## monoclinic ZrO$_2$, C substitutional on O adjacent to a Ca substitutional on Zr (C$_\text{O}$–Ca$_\text{Zr}$), charge +4, at a 3-fold site of O, C1 symmetry, local vibrational mode: the 2nd highest of 4
r2SCAN results
proportion of the vibrational mode's kinetic energy localised on the carbon of the defect: 0.72
mode kinetic energy fraction on O at 1.29 Å from the defect C atom (higher value of 2 such neighbors): 0.16
proportion of the vibrational mode's kinetic energy carried by an O neighbour 1.29 Å away from the C of the defect (lesser share of 2 such neighbours): 0.10

## ZB InP, O substitutional on P adjacent to a Si substitutional on In (O$_\text{P}$–Si$_\text{In}$), charge 0, Cs symmetry, local vibrational mode: the 4th highest of 8
r2SCAN results
remark: may lie within the host's longitudinal optical band
proportion of the vibrational mode's kinetic energy localised on the silicon of the defect: 0.28
fraction of the mode's kinetic energy on a P atom 2.30 Å from the defect's Si atom (larger fraction of 2 such atoms): 0.20
fraction of the mode's kinetic energy on a P atom 2.30 Å from the defect's Si atom (smaller fraction of 2 such atoms): 0.19
proportion of the vibrational mode's kinetic energy localised on the oxygen of the defect: 0.11
fraction of the mode's kinetic energy on a P atom 2.40 Å from the defect's Si atom: 0.09
displacement angle θ relative to ⟨111⟩ (defect Si): 3 °